Substitutional antimony on the sulfur site (Sb_S) in ordered CuS0.5Te0.5 [P4mm] (25% Sb) was studied in PBE+D3(BJ) (remark: doubtful), where its relative variation of the volume per atom equals 3.419 %.